Simulation summary

Within r²SCAN ΔSCF on r²SCAN+rVV10 geometries, a surface Ni atom (bonded to 5 Si, and to C of the adsorbate; 0.2 Å above the adsorbate-free surface's top heavy atom) beside reacted Mo(CO)6 (split into C5MoO5 (on Ni and Si) and CO (on Ni)) on bare NiSi(010), in the setting Pnma, whose b is the shortest axis (coverage 0.89 per nm²) (remark: its lab check passed, but had no case like this; the thin slab distorts; the surface is metastable, as it has a lower form; other products may be lower) is found to have a Ni 2p3/2 relative binding energy (substrate line set to zero) of -0.26 eV, an initial-state part of BE(Ni 2p3/2) − BE(substrate Ni 2p3/2) of 0.00 eV and a Ni 2p3/2 core-level shift from the substrate line (final-state part only) of -0.26 eV.